DFT results

CHCHCCHCHC* + O* → CCHCHCCHC* + OH* on Ru(10-11)
functional: harmonic transition-state theory on r²SCAN+rVV10//rev-vdW-DF2
remark: the same calculation in rev-vdW-DF2 missed its lab check on barriers
log10(kf/s⁻¹) at 200 °C, per site at unit coverages: -2.9
log10(kf/s⁻¹) at 300 °C, per site at unit coverages: -0.1
log10(kf/s⁻¹) at 400 °C, per site at unit coverages: 1.9
log10 of the reverse rate constant in s⁻¹ at 300 °C, per site at unit coverages: -0.3

2-atom Cu cluster on CH3-covered Si(111) with full coverage of one CH3 on each top-layer Si atom, putative global minimum, unreacted with the surface
functional: rev-vdW-DF2
remark: the same calculation in r2SCAN+rVV10 missed its lab check; may include a change of the surface itself
E/atom above the bulk metal: 2.23 eV
average binding energy per atom of the supported cluster, free-atom reference (positive = bound): 1.37 eV

gas-phase dissociative electron attachment e⁻ + Ir(acac)(chd) → Ir(acac)⁻ + chd, acac: acetylacetonato, chd: 1,3-cyclohexadiene
functional: B2GP-PLYP-D3(BJ)//ωB97X-D3(BJ)
remark: not checked against measurements; a ground state's spin is unsure
thermochemical threshold at 0 K: 3.98 eV

Si2Ti (space group Cmcm), substitutional Cl on the Si site (ClSi), Si (4c), 1NN: Si, 2.38 Å
functional: PBEsol + defect scattering theory
remark: not checked against measurements
direction-averaged residual resistivity per atomic percent in the dilute limit: 16.6 μΩ cm per at.%

Te_Se in free-standing monolayer 1T-SnSe2
functional: dielectric-dependent range-separated hybrid r²SCAN
remark: such values missed their lab check
(+2/0) charge transition level above the VBM: 0.44 eV
(+2/0) charge transition level below the CBM: 1.92 eV
(+2/0) charge transition level relative to the vacuum level: -6.60 eV

gas-phase dissociative electron attachment e⁻ + AsMe2(NHMe) → AsMe(NHMe) + CH3⁻
functional: B2GP-PLYP-D3(BJ)//ωB97X-D3(BJ)
remark: not checked against measurements
thermochemical threshold at 0 K: 2.57 eV

amorphous gallium-zinc oxide (1:5 Ga:Zn), Zn atom (neighbours O at 1.90, 1.96, 2.01 and 2.10 Å; nearest metal Ga at 2.95 Å; 2.63 Å from the defect) at interstitial H (charge +1; as a hydroxyl; nearest metals Zn at 2.4 Å, Zn at 2.6 Å, Zn at 2.6 Å, Zn at 3.0 Å and Ga at 3.0 Å)
functional: r2SCAN meta-GGA
remark: not checked against measurements; a learned potential made the glass; without the cell's charged background, about 0.2 eV higher per unit of positive charge; with the core hole its sign may differ
Zn 1s binding energy shift in the initial-state approximation, relative to the Zn mean in the pristine film: -0.06 eV
Zn 1s BE shift (initial state only, same atom, defective minus pristine): 0.60 eV

wurtzite AlN, substitutional As on the Al site (AsAl), charge +1, spin 1/2, about Cs symmetry, nucleus: Al with 4 N at 1.88 to 1.90 Å, 7.71 Å from the atom with the most spin, mean of 2 alike
functional: HSE06 hybrid DFT
remark: this charge is never the stable one; rough, as it's sensitive to the k-mesh; the isotropic part lacks core polarization
a_iso(²⁷Al): 5.80 MHz
axial hyperfine coupling constant b of ²⁷Al with A∥ = a + 2b: 0.28 MHz

amorphous SiO2 film surface with an areal OH density of 4.1/nm², pentakis(dimethylamido)tantalum adsorbed on a full inhibitor layer of bis(dimethylamino)dimethylsilane (bound by SiMe2(NMe2)2 + H* → SiC4H12N* + C2H7N; 2.1 per nm²), less one molecule per cell,, 1.45 nm² supercell
functional: r²SCAN+rVV10
remark: not checked against measurements; one patch of a glass that a learned potential made; the reference layer relaxed to a lower form; the slab has a lower form
molecular adsorption energy (negative if bound): -0.85 eV

RhV (space group P4/mmm), after r2SCAN structural relaxation
functional: r²SCAN with spin–orbit coupling
remark: the lattice has imaginary phonons at 295 K in one or more functionals
vF (Fermi-surface average): 5.32 ×10⁵ m/s

beta-Ga2O3, Al_i migration, path: the lowest for long-range travel along one line, charge +3
functional: r2SCAN meta-GGA
remark: a rival form or path lies close; not checked against measurements
activation volume for migration (positive when the barrier increases with pressure): -0.3 Å^3
rate of change of the diffusion barrier with equibiaxial tensile strain in the (001) plane: -32 meV/%
dE_m/dε (uniaxial stress ∥ [100], tensile ε > 0): 37 meV/%

clean Ge(100)-p(2×2) with buckled dimers, Ga atom (in C2H6Ga; bonded to 2 C, and to Ge of the surface) of reacted GaMe3 (split into C2H6Ga (on Ge) and CH3 (on Ge)), surface coverage 0.78 nm⁻²
functional: r²SCAN ΔSCF on r²SCAN+rVV10 geometries
remark: its lab check passed, but had no case like this; its calibration, in a metal, may not carry over; other products may be lower
Ga 2p3/2 binding energy (referenced to the vacuum level of the adsorbate-free surface, calibrated to one measured line): 1121.80 eV

4H-CSi, interstitial H adjacent to interstitial H (H_i–H_i), ground-state structure at each charge state q
functional: r2SCAN meta-GGA
remark: not checked against measurements
lowest eigenvalue of the elastic dipole tensor in charge state 0 (positive for lattice expansion): 5.4 eV
P2 (q = 0), elastic dipole tensor eigenvalue with P1 ≤ P2 ≤ P3 (positive for expansion): 7.1 eV
largest principal value of the elastic dipole tensor in charge state 0 (positive for lattice expansion): 7.1 eV

low-density amorphous InGaZnO4 (5.24 g/cm³), Zn atom (bonded to 4 O; to 5 O without the defect; 3.69 Å from the defect) at interstitial H (charge +1; as a hydroxyl; nearest metals In at 2.4 Å, In at 2.6 Å, Ga at 2.9 Å, Ga at 3.0 Å and Zn at 3.2 Å)
functional: r2SCAN meta-GGA
remark: such values missed their lab check; a learned potential made the glass
C_Q (e²qQ/h) of ⁶⁷Zn: 15.3 MHz
EFG asymmetry parameter η: 0.76

clean Cu(111), reaction HfCp(NMe2)3 → Hf(C5H5)(NMe2)2* + NMe2* (HfCp(NMe2)3 = (cyclopentadienyl)tris(dimethylamido)hafnium) at a full inhibitor layer of butanethiol (bound by BuSH → C4H9S* + ½ H2; 6.1 per nm²), less one molecule per cell,, lateral cell area 1.48 nm², under 10 Pa of gas
functional: transition-state theory on optB88-vdW//r²SCAN+rVV10
remark: not checked against measurements; a surface atom is drawn up, over an unknown barrier; from a constrained structure, not a true saddle; its electronic state is in doubt; the final products' energy is unknown; with estimated vibrations
lg(r_net / s⁻¹) per site, competing pathways excluded, T = 150 °C: -38.9
lg(r_net / s⁻¹) per site, competing pathways excluded, T = 250 °C: -32.5
lg(r_net / s⁻¹) per site, competing pathways excluded, T = 350 °C: -28.2

a-HfO2, one H2O molecule, solute at rest in its lowest-energy site in one amorphous cell, centred 2.1 Å from the nearest atom of the solute-free host, minimum solute–host separation r(H–O) = 1.33 Å
functional: r²SCAN+rVV10
remark: a learned potential made the glass; for the intact gas, which may also react with the glass
net AIM charge on the molecule: -0.03 e
maximum bond length in the molecule: 1.057 Å
maximum displacement d_max of any glass atom: 0.44 Å
glass deformation energy E_def: 0.81 eV